DFT results

crystal; symmetry; case; theory; remark; result
ordered HfS₁.₅Se₀.₅; -; 2D form, +1.5% uniaxial strain in its plane, at right angles to a shortest lattice vector; DFT-PBE; -; "strain energy 1.909 meV atom⁻¹; in-plane uniaxial stress (+ tensile, − compressive) 1.096 N/m"
ordered NbSe₁.₅S₀.₅; -; 2D form, +1.5% biaxial strain in its plane; PET-MAD-S 1.6 (machine-learned potential); -; "strain energy 5.241 meV atom⁻¹; mean normal membrane stress (tension positive) 1.587 N/m"
CdClHgP; Pmm2, orthorhombic; -1.2% biaxial strain in the (010) plane; HSE06@PBE; -; theoretical minimum vertical band gap 1.893 eV
B₄GaN₃Sb₂; R3m, rhombohedral; -; DFT-PBEsol; -; volume 11.7 Å3/atom
AlInO₃; R32, rhombohedral; -1.5% uniaxial strain along [1-100]; DFT (LDA); -; theoretical energy band gap 2.44 eV
Zn6S3SeTe2; P3m1; -1.6% biaxial strain in the (0001) plane; MACE-MPA-0+D3(BJ) (machine-learned potential); -; "strain energy 4.181 meV atom⁻¹; mean in-plane stress (negative in compression) -1.877 GPa"
InS; -; 2D form, +1.2% uniaxial strain along a shortest lattice vector; AM05; -; electron effective mass 0.24 m_e
Al₂CoTi; P4/mmm, tetragonal; -; PET-OMat-S (machine-learned potential); -; "VRH shear modulus G 82.23 GPa; isotropic Young's modulus in the Voigt–Reuss–Hill (VRH) scheme 203.9 GPa; C11 213.2 GPa; C12 68.95 GPa; C13 104.9 GPa; C33 193.9 GPa"
TiSe2; -; sheet, +3% biaxial strain in its plane; PET-MAD-S 1.6 (machine-learned potential); without LO-TO splitting; top zone-centre optical mode 297 1/cm
cubic O₃PbZr; -; -; vdW-DF-cx; -; formation energy -2.68 eV per atom
ordered CdSe₀.₃₇₅Te₀.₆₂₅; Pm, monoclinic; Pm order with 50% unlike pairs; DFT-r2SCAN; -; volume 32.8 Å3/atom
ordered Cd₀.₂₅Zn₀.₇₅S₀.₅Te₀.₅; P4̄m2, tetragonal; -; DFT-PBE; -; volume 26.0 Å3/atom
ordered Hf₀.₅Zr₀.₅O₂; Cmmm, orthorhombic; -; DFT-PBE; doubtful: it includes the strain energy of another functional's geometry; energy relative to the Pmmn phase -19.89 meV atom⁻¹
tetragonal BaO₃Ti; -; -; PW91; doubtful; directional harmonic mean hole mass ⟨1/m_h*⟩⁻¹ 1.220 m_e
Ba₄MnNbO₈; Cmmm, orthorhombic; -; PBE+U; -; maximum local spin moment 3.890 μ_B
AlRuTaTi; Pmmm, orthorhombic; -; DFT-PBE; doubtful: it relaxed to a cell whose proportions differ from the given one's by over 8%; volume 15.7 Å3/atom